{"compound": "trigonal CrNb3Ti2N6", "space_group": "P3m1", "method": "OFR2", "remark": "doubtful: it includes the strain energy of another functional's geometry", "formation energy per atom [eV atom⁻¹]": -1.38}
{"compound": "HgZnSSe", "space_group": "P63mc", "method": "PBEsol", "formation energy per atom [eV atom⁻¹]": -0.43}
{"compound": "orthorhombic NiScNO", "space_group": "Pmmm", "method": "r2SCAN", "formation energy per atom [eV atom⁻¹]": -1.75}
{"compound": "hexagonal CoRe3", "space_group": "P6_3/mmc", "method": "PBEsol", "formation energy per atom [eV atom⁻¹]": -0.08}
{"compound": "ordered ReSSe0.5Te0.5", "system": "two-dimensional (2D) nanosheet", "method": "r2SCAN", "formation energy per atom [eV atom⁻¹]": -0.27}
{"compound": "rhombohedral Be3Cd4S6Se", "space_group": "R3m", "method": "r2SCAN", "formation energy per atom [eV atom⁻¹]": -0.80}
{"compound": "InSbTe2", "space_group": "P4/mmm", "method": "RPA@r²SCAN", "formation energy per atom [eV atom⁻¹]": -0.16}
{"compound": "monoclinic TaOBr2I", "space_group": "C2/m", "method": "mBEEF", "remark": "doubtful: it includes the strain energy of another functional's geometry", "formation energy per atom [eV atom⁻¹]": -1.51}